Computed values

Within DFT-r2SCAN, the neutral silicon vacancy (site 1 of 3) in Ca2Ni3ZnSi4 (P-4m2) (30-atom supercell, referenced to the pure elements) is found to have a formation enthalpy of 2.06 eV.
Within DFT-r2SCAN, the neutral lead vacancy (site 2 of 2) in MgPb3S4 (R-3m) (32-atom supercell, referenced to the pure elements) is found to have a formation enthalpy of 2.49 eV.
The neutral nickel vacancy in RuNi4 (I4/m) (in the ruthenium-rich limit, using a cell of 30 atoms) was studied in DFT-r2SCAN, where its formation enthalpy equals 1.74 eV.
Within DFT-PBEsol, the neutral zinc vacancy (site 2 of 3) in Ba2AgZn4Ge3 (P-4m2) (40-atom supercell, referenced to the pure elements) is found to have a formation enthalpy of 0.96 eV.
Within r2SCAN+D3(BJ)-ATM, the neutral titanium vacancy in BeTi (Pm-3m) (in the beryllium-rich limit, using a cell of 64 atoms) (remark: doubtful) is found to have a formation enthalpy of 2.63 eV.
Within DFT-HSE06, the neutral indium vacancy in Ca3AuIn3Ge2 (P31m) (27-atom supercell, referenced to the pure elements) (remark: doubtful: it includes the strain energy of another functional's geometry) is found to have a formation enthalpy of 1.12 eV.
A neutral Cu interstitial in Ag2AuGaF6 (C2/m) (30-atom cell, from the pure elements) was studied in r2SCAN+D3(BJ), where its formation enthalpy equals 1.25 eV.
Within DFT-HSE06, a neutral O vacancy (site 1 of 2) in LiGaMn2O6 (R3) (40-atom cell, from the pure elements) (remark: doubtful: it includes the strain energy of another functional's geometry) is found to have a formation enthalpy of 2.82 eV.
The neutral calcium vacancy in Ca2Pd4Ga3Sb (P-4m2) (30-atom supercell, referenced to the pure elements) was studied in DFT-r2SCAN, where its formation enthalpy equals 3.27 eV.
The neutral cesium vacancy in CsCu4S3 (P4/mmm) (32-atom supercell, referenced to the pure elements) was studied in PET-MAD-S 1.6 (machine-learned potential), where its formation enthalpy equals 2.50 eV.
A neutral P interstitial in In5GaP4Sb2 (C222) (24-atom cell, from the pure elements) was studied in DFT-HSE06 (remark: doubtful: it includes the strain energy of another functional's geometry), where its formation enthalpy equals 2.86 eV.
Within DFT-PBEsol, neutral germanium on the tungsten site in W3Ge (Pm-3n) (in the tungsten-rich limit, using a cell of 32 atoms) is found to have a formation enthalpy of 0.79 eV.
The neutral vanadium vacancy in NbVO5 (P4/nmm) (28-atom supercell, referenced to the pure elements) was studied in DFT-r2SCAN, where its formation enthalpy equals 16.65 eV.
Neutral silver on the calcium site in SrCaAgBi (F-43m) (32-atom supercell, referenced to the pure elements) was studied in DFT-r2SCAN, where its formation enthalpy equals 1.98 eV.
A neutral Pd vacancy (4-fold site) in La2Pd3AgGe4 (P-4m2) (30-atom cell, from the pure elements) was studied in DFT-PBEsol, where its formation enthalpy equals 1.95 eV.
Within SOGGA, the neutral magnesium vacancy in Mg2CuAs2O8 (P-1) (26-atom supercell, referenced to the pure elements) (remark: doubtful: it includes the strain energy of another functional's geometry) is found to have a formation enthalpy of 7.75 eV.